formula & symmetry & system & method & result \\
\hline
Pb5SnS5Se & Pm & +1% uniaxial strain along [100] & DFT-PBEsol & elastic strain energy 0.422 meV per atom; tension-positive uniaxial stress 0.576 GPa \\
Mg2GeO4 & #122 & (001)-plane biaxial strain: -1.5% & DFT-PBEsol & elastic strain energy 2.008 meV per atom; average in-plane normal stress (+ tensile, − compressive) -1.704 GPa \\
CuGaTi2O6 & #146 & (10-10) biaxial strain, ε∥ = -3.6%, ε⊥ = 0 & MACE-MPA-0 (machine-learned potential) & elastic strain energy 35.62 meV per atom; average in-plane normal stress (+ tensile, − compressive) -16.28 GPa \\
TiSn3SSe7 & #156 & (0001)-plane biaxial strain: +1.5% & r²SCAN+D3(BJ) & elastic strain energy 4.684 meV per atom; average in-plane normal stress (+ tensile, − compressive) 1.966 GPa \\
TiFe3Al2 & #123 & (001)-plane biaxial strain: -3.6% & PET-OMat-S (machine-learned potential) & elastic strain energy 27.26 meV per atom; average in-plane normal stress (+ tensile, − compressive) -10.44 GPa \\
keatite (SiO2) & - & uniaxially strained by -4.5% along [110] & Vashishta (force field) & elastic strain energy 3.796 meV per atom; tension-positive uniaxial stress -1.888 GPa \\
hexagonal La2O3 & - & sheared by +1.5% between the [1-100] and [0001] axes & PBEsol+D3(BJ) & elastic strain energy 0.803 meV per atom; shearing stress 1.097 GPa \\
TaNb10 & #12 & (001)-plane biaxial strain: +1.5% & PET-OMat-S (machine-learned potential) & elastic strain energy 2.505 meV per atom; average in-plane normal stress (+ tensile, − compressive) 1.698 GPa \\
ordered Nb0.5Ta1.5C & #12 & (001)-plane biaxial strain: -1.5% & MACE-MPA-0 (machine-learned potential) & elastic strain energy 10.75 meV per atom; average in-plane normal stress (+ tensile, − compressive) -8.507 GPa \\
Ti4SnS10 & C2/m & +3.6% biaxial strain in the (001) plane, other dimensions held & rev-vdW-DF2 & elastic strain energy 14.58 meV per atom; average in-plane normal stress (+ tensile, − compressive) 3.207 GPa \\
hexagonal HgO & - & uniaxially strained by +2% along [11-20], zero transverse strain & rev-vdW-DF2 & elastic strain energy 0.709 meV per atom; tension-positive uniaxial stress 1.006 GPa \\
BiZnPTe & R-3m & +1% biaxial strain in the (0001) plane & PET-OMat-S+D3(BJ) (machine-learned potential) & elastic strain energy 1.327 meV per atom; average in-plane normal stress (+ tensile, − compressive) 0.728 GPa \\
Ti5Mo4 & #164 & (10-10)-plane biaxial strain: +1.2% & PET-OMat-S (machine-learned potential) & elastic strain energy 1.268 meV per atom; average in-plane normal stress (+ tensile, − compressive) 0.899 GPa \\
spinel NiCo2S4 & - & (001)-plane biaxial strain: -2% & PET-MAD-S 1.6 (machine-learned potential) & elastic strain energy 8.437 meV per atom; average in-plane normal stress (+ tensile, − compressive) -4.898 GPa \\
Ti3IrCo2 & P-3m1 & +1% uniaxial strain along [1-100] & MACE-MPA-0 (machine-learned potential) & elastic strain energy 0.509 meV per atom; tension-positive uniaxial stress 1.167 GPa \\
Ba3Ag3Cd2InGe6 & F222 & +3.38% shear strain between [010] and [100] & PET-MAD-S 1.6 (machine-learned potential) & elastic strain energy 3.649 meV per atom; shearing stress 1.407 GPa \\
RbAuSe & #63 & (001) biaxial strain, ε∥ = +2%, ε⊥ = 0 & DFT-PBEsol & elastic strain energy 2.401 meV per atom; average in-plane normal stress (+ tensile, − compressive) 0.594 GPa \\
AgC6F5 & #63 & sheared by +3.38% between the [001] and [100] axes & PET-MAD-S 1.6+D3(BJ) (machine-learned potential) & elastic strain energy 0.136 meV per atom; shearing stress 0.105 GPa \\
Ti7W5 & #65 & (001) biaxial strain, ε∥ = +3%, ε⊥ = 0 & EAM (force field) & elastic strain energy 33.96 meV per atom; average in-plane normal stress (+ tensile, − compressive) 10.16 GPa \\
LiLuNiPb & F-43m & +1.5% biaxial strain in the (001) plane & MS2 & elastic strain energy 3.314 meV per atom; average in-plane normal stress (+ tensile, − compressive) 2.344 GPa \\
ordered W0.75Mo0.25O3 & #107 & uniaxially strained by +2.4% along [100] & PET-OMAD-S (machine-learned potential) & elastic strain energy 11.10 meV per atom; tension-positive uniaxial stress 10.57 GPa \\
SrZrO3 & #62 & (100) biaxial strain, ε∥ = +3%, ε⊥ = 0 & PET-OMat-S (machine-learned potential) & elastic strain energy 25.68 meV per atom; average in-plane normal stress (+ tensile, − compressive) 9.065 GPa \\
Y2C3N6 & C2/m & +2.4% biaxial strain in the (001) plane & DFT-r2SCAN & elastic strain energy 6.905 meV per atom; average in-plane normal stress (+ tensile, − compressive) 3.814 GPa \\
Hf2MoWO10 & Pm & -0.5% biaxial strain in the (001) plane & DFT-PBEsol & elastic strain energy 0.892 meV per atom; average in-plane normal stress (+ tensile, − compressive) -1.938 GPa \\